First-principles data

1. Fe-Co-Pt-Ni compound Fe4Co2Pt5Ni5 (space group Amm2): r²SCAN density of states within about 0.4 eV of the Fermi level 0.559 states/eV per atom, spin polarisation near the Fermi level -43.58 %, largest spin moment on one atom 3.336 μB